DFT results

clean RuAl(110) surface, ordered monolayer of C6H6O (R-OH → RO* + ½ H2, R = phenyl), 3.99 × 10¹⁴ molecules/cm², 2 per cell | rev-vdW-DF2 (remark: this kind of calculation missed its lab check; r2SCAN+rVV10's magnetism here may be an artefact) | monolayer thickness (top atom of the uncoated surface to top atom of the molecules, excluding H) 4.4 Å
bare Al(111), ordered monolayer of the carboxylic acid C19H38O2 (R-COOH → RCOO* + ½ H2, R = octadecyl), 4.84 molecules per nm², 1 per cell | rev-vdW-DF2 (remark: this kind of calculation missed its lab check) | monolayer thickness (top atom of the uncoated surface to top atom of the molecules, excluding H) 21.5 Å
bare Ir(111) surface, ordered monolayer of the thiol C11H22S (R-SH → RS* + ½ H2, R = undec-10-enyl), 5.24 × 10¹⁴ molecules/cm², 1 per cell | rev-vdW-DF2 (remark: this kind of calculation missed its lab check) | monolayer thickness (top atom of the uncoated surface to top atom of the molecules, excluding H) 15.3 Å
clean α-Al$_{2}$O$_{3}$(0001) surface, ordered monolayer of the carboxylic acid C8H8O2 (R-COOH → RCOO* + H*, R = benzyl, H* on a surface anion), 2.56 × 10¹⁴ molecules/cm², 1 per cell | rev-vdW-DF2 (remark: this kind of calculation missed its lab check) | monolayer thickness (top atom of the uncoated surface to top atom of the molecules, excluding H) 4.3 Å
bare Pt(111), ordered monolayer of the phosphonic acid C12H24F3O3P (R-PO(OH)2 → RPO3H* + ½ H2, R = 12,12,12-trifluorododecyl), 3.75 molecules per nm², 1 per cell | rev-vdW-DF2 (remark: this kind of calculation missed its lab check) | monolayer thickness (top atom of the uncoated surface to top atom of the molecules, excluding H) 14.8 Å
bare TiN(100), ordered monolayer of the carboxylic acid C12H22O2 (R-COOH → RCOO* + ½ H2, R = undec-10-enyl), 3.74 molecules per nm², 1 per cell | rev-vdW-DF2 (remark: this kind of calculation missed its lab check) | monolayer thickness (top atom of the uncoated surface to top atom of the molecules, excluding H) 11.9 Å
clean MgO(100) surface, ordered monolayer of the amine C10H6F17N (R-NH2 → RNH2*, R = 1H,1H,2H,2H-perfluorodecyl), 3.79 × 10¹⁴ molecules/cm², 2 per cell | rev-vdW-DF2 (remark: this kind of calculation missed its lab check) | monolayer thickness (top atom of the uncoated surface to top atom of the molecules, excluding H) 14.8 Å
unpassivated tetragonal W$_{2}$N(001) slab with the β-Mo$_{2}$N structure, ordered monolayer of the thiol C12H26S (R-SH → RS* + ½ H2, R = dodecyl), 3.64 × 10¹⁴ molecules/cm², 2 per cell | rev-vdW-DF2 (remark: this kind of calculation missed its lab check) | monolayer thickness (top atom of the uncoated surface to top atom of the molecules, excluding H) 11.5 Å
wurtzite ZnO, clean (10-10) surface, ordered monolayer of the amine C18H39N (R-NH2 → RNH2*, R = octadecyl), 4.47 × 10¹⁴ molecules/cm², 3 per cell | rev-vdW-DF2 (remark: this kind of calculation missed its lab check) | monolayer thickness (top atom of the uncoated surface to top atom of the molecules, excluding H) 19.1 Å
bare rutile SnO2(110), ordered monolayer of the carboxylic acid C19H38O2 (R-COOH → RCOO* + H*, R = octadecyl, H* on a surface anion), 4.66 molecules per nm², 2 per cell | rev-vdW-DF2 (remark: this kind of calculation missed its lab check; sensitive to the slab's thickness; not every molecule is bonded to the surface; protons moved, so the layer isn't quite the equation's product) | monolayer thickness (top atom of the uncoated surface to top atom of the molecules, excluding H) 20.2 Å
clean GaN(10-10) surface, ordered monolayer of the thiol C2H6S (R-SH → RS* + H*, R = ethyl, H* on a surface anion), 3.04 × 10¹⁴ molecules/cm², 1 per cell | rev-vdW-DF2 (remark: this kind of calculation missed its lab check) | monolayer thickness (top atom of the uncoated surface to top atom of the molecules, excluding H) 2.9 Å
bare Co(0001) surface, ordered monolayer of the phosphonic acid C12H11O3P (R-PO(OH)2 → RPO3H* + ½ H2, R = biphenyl-4-yl), 3.17 × 10¹⁴ molecules/cm², 1 per cell | rev-vdW-DF2 (remark: this kind of calculation missed its lab check) | monolayer thickness (top atom of the uncoated surface to top atom of the molecules, excluding H) 9.1 Å
bare (001)-oriented monoclinic WO$_{3}$ surface, ordered monolayer of the thiol C6HF5S (R-SH → RS* + H*, R = pentafluorophenyl, H* on a surface anion), 3.69 × 10¹⁴ molecules/cm², 2 per cell | rev-vdW-DF2 (remark: this kind of calculation missed its lab check; protons moved, so the layer isn't quite the equation's product) | monolayer thickness (top atom of the uncoated surface to top atom of the molecules, excluding H) 5.3 Å
bare hexagonal La2O3(0001), ordered monolayer of the thiol C4H10S (R-SH → RS* + H*, R = butyl, H* on a surface anion), 2.99 molecules per nm², 2 per cell | rev-vdW-DF2 (remark: this kind of calculation missed its lab check; includes a rearrangement of the surface) | monolayer thickness (top atom of the uncoated surface to top atom of the molecules, excluding H) 4.4 Å
uncoated rutile-phase GeO$_{2}$(110), ordered monolayer of the alcohol C12H26O (R-OH → RO* + H*, R = dodecyl, H* on a surface anion), 2.8 × 10¹⁴ molecules/cm², 1 per cell | rev-vdW-DF2 (remark: this kind of calculation missed its lab check; sensitive to the slab's thickness) | monolayer thickness (top atom of the uncoated surface to top atom of the molecules, excluding H) 8.6 Å
(0001) face of 4H-SiC fully covered with OH, one on each surface Si atom, ordered monolayer of the silanetriol C10H7F17O3Si (O-H* + R-Si(OH)3 → O-Si(OH)2R* + H2O, R = 1H,1H,2H,2H-perfluorodecyl), 3.05 × 10¹⁴ molecules/cm², 1 per cell | rev-vdW-DF2 (remark: this kind of calculation missed its lab check; on the hexagonally stacked one of this polytype's two terraces; the silanes aren't cross-linked; the reference surface relaxed to a lower form) | monolayer thickness (top atom of the uncoated surface to top atom of the molecules, excluding H) 13.7 Å